Calculated properties

At the r2SCAN meta-GGA level, Ni₇Ge in #225 shows an electronic density of states near the Fermi level (within about 0.2 eV) of 0.885 states/eV per atom, a spin polarization P close to the Fermi level of -61.80 % and a maximum local spin moment of 0.851 μB. At the r2SCAN meta-GGA level, Bi₃GaIn₂ in #8 shows an electronic density of states near the Fermi level (within about 0.2 eV) of 0.405 states/eV per atom. At the HSE12 level, Pd5Ag2Cu in I4/mmm (remark: doubtful) shows an electronic density of states near the Fermi level (within about 0.2 eV) of 0.424 states/eV per atom. At the r2SCAN+rVV10 level, Zr₂N₂Te in #194 (under biaxial strain of +2% in the (0001) plane) shows an electronic density of states near the Fermi level (within about 0.2 eV) of 0.066 states/eV per atom, a ΔE vs. the undeformed cell of 11.45 meV atom⁻¹ and a ⟨σ∥⟩ (tension positive) of 5.305 GPa. At the BLYP level, ZnLaSbN in #160 (at the lattice parameters of LaZnAsN) shows an electronic density of states near the Fermi level (within about 0.2 eV) of 0.437 states/eV per atom and a mean Fermi velocity ⟨vF⟩ of 4.477 10⁵ m/s. At the DFT (PBEsol) level, Ti2Ir in I4/mcm (on the lattice of Zr2Ir) shows an electronic density of states near the Fermi level (within about 0.2 eV) of 1.316 states/eV per atom. At the HSE06 hybrid DFT level, BaMg2AgGe in I4mm shows an electronic density of states near the Fermi level (within about 0.2 eV) of 0.376 states/eV per atom. At the DFT (PBEsol) level, VWN2 in Pmm2 shows an electronic density of states near the Fermi level (within about 0.2 eV) of 0.456 states/eV per atom, a mean Fermi velocity ⟨vF⟩ of 4.004 10⁵ m/s, a VRH shear modulus G of 246.3 GPa, a Hill Young's modulus EH of 607.8 GPa, a Hill-averaged Poisson ratio of 0.234 and a longitudinal acoustic velocity (polycrystalline average) of 7.752 km/s.